DFT results

DFT (r2SCAN) run on Ti3VC3N [Amm2] finished: ρ = 5.265 g/cc, avg. NN distance r_NN = 2.100 Å, lattice parameter along the a axis = 3.002 Å, b = 6.015 Å, lattice constant c = 8.544 Å, average nearest-neighbor distance at the 6-coordinate V site = 2.106 Å
DFT-PBEsol run on Al3P2N [I-4m2] finished: ρ = 2.643 g/cc, avg. NN distance r_NN = 2.163 Å, lattice parameter along the a axis = 3.640 Å, lattice constant c = 14.88 Å, average nearest-neighbor distance at the 4-coordinate N site = 2.009 Å
DFT (r2SCAN) run on Sr2TlInBr2Cl4 [P1] finished: ρ = 3.733 g/cc, avg. NN distance r_NN = 2.957 Å, lattice parameter along the a axis = 7.675 Å, b = 7.788 Å, lattice constant c = 8.027 Å, Br–neighbour distance averaged over the 4 closest atoms = 3.193 Å
DFT (r2SCAN) run on CaCdAgIn [F-43m] finished: ρ = 6.913 g/cc, avg. NN distance r_NN = 3.082 Å, lattice parameter along the a axis = 7.117 Å, average nearest-neighbor distance at the 8-coordinate Cd site = 3.082 Å
DFT (r2SCAN) run on Ga6NP5 [Pmm2] finished: ρ = 4.378 g/cc, avg. NN distance r_NN = 2.224 Å, lattice parameter along the a axis = 3.751 Å, b = 11.30 Å, lattice constant c = 5.253 Å, average Ga-site bond length (first coordination sphere) = 2.275 Å
DFT (r2SCAN) run on Sc2Pd4ZnGa [P4/mmm] finished: ρ = 8.534 g/cc, avg. NN distance r_NN = 2.739 Å, lattice parameter along the a axis = 4.455 Å, lattice constant c = 6.379 Å, average nearest-neighbor distance at the 8-coordinate Pd site = 2.740 Å
DFT (r2SCAN) run on CSi3 [Fmm2] finished: ρ = 2.589 g/cc, avg. NN distance r_NN = 1.943 Å, lattice parameter along the a axis = 3.388 Å, b = 8.819 Å, lattice constant c = 8.267 Å, average nearest-neighbor distance at the 4-coordinate C site = 1.948 Å
DFT (r2SCAN) run on HfTaNbAu [I4/mmm] finished: ρ = 14.54 g/cc, avg. NN distance r_NN = 2.873 Å, lattice parameter along the a axis = 4.805 Å, lattice constant c = 12.84 Å, Ta–neighbour distance averaged over the 14 closest atoms = 3.082 Å, Hf–neighbour distance averaged over the 14 closest atoms = 3.080 Å